ZrV2O7 in R-3 / r2SCAN / magnetization M 0.00 Bohr magnetons per atom
hexagonal TiCoGe in P-62m / r2SCAN / magnetization M 0.00 Bohr magnetons per atom
trigonal LiTi2TaS6 in P-3m1 / r2SCAN+rVV10 / magnetization M 0.00 Bohr magnetons per atom
NbSeCl in R3m / r2SCAN+D4 / magnetization M 0.00 Bohr magnetons per atom
rhombohedral Cs3SbTe3 in R3m / r2SCAN+rVV10 / magnetization M 0.00 Bohr magnetons per atom
Hf2SnC MAX phase in P63/mmc / PBEsol / magnetization M 0.00 Bohr magnetons per atom
monoclinic CsSb(CO3)F2 in P21 / r2SCAN / magnetization M 0.00 Bohr magnetons per atom
cubic La3ThO4F5 in P-43m / r2SCAN / magnetization M 0.00 Bohr magnetons per atom
rock-salt LaTe in Fm-3m / r2SCAN+rVV10 / magnetization M 0.00 Bohr magnetons per atom
cubic Cs3BiO3 in P213 / r2SCAN+rVV10 / magnetization M 0.00 Bohr magnetons per atom
cubic Si7As in P-43m / r2SCAN / magnetization M 0.00 Bohr magnetons per atom
rhombohedral antimony triiodide in R-3 / r2SCAN+D3 / magnetization M 0.00 Bohr magnetons per atom
orthorhombic BaCu4Se3 in Cmcm / PBEsol / magnetization M 0.00 Bohr magnetons per atom
tetragonal Sr2LaF7 in I4 / r2SCAN / magnetization M 0.00 Bohr magnetons per atom
AgLuS2 in R3m / r2SCAN+rVV10 / magnetization M 0.00 Bohr magnetons per atom
orthorhombic KRa2LaO4 in Cmmm / r2SCAN / magnetization M 0.00 Bohr magnetons per atom
Au3Zn in Cmce / r2SCAN+rVV10 / magnetization M 0.00 Bohr magnetons per atom
tetragonal lead hafnate (PbHfO3) in P4/mbm / HSE06 / magnetization M 0.00 Bohr magnetons per atom
tetragonal Dy2Tl5In in P4/mmm / r2SCAN (remark: 4f moments left out) / magnetization M 0.00 Bohr magnetons per atom
hexagonal CsNbS2 in P63/mmc / r2SCAN+rVV10 / magnetization M 0.00 Bohr magnetons per atom
hexagonal RbAu2Zn3 in P6/mmm / r2SCAN / magnetization M 0.00 Bohr magnetons per atom
orthorhombic LiCuTe2 in Pmm2 / r2SCAN+rVV10 / magnetization M 0.00 Bohr magnetons per atom
Au2AgAl in Fm-3m / r2SCAN / magnetization M 0.00 Bohr magnetons per atom
orthorhombic IrCuGaAl in Cmme / r2SCAN / magnetization M 0.00 Bohr magnetons per atom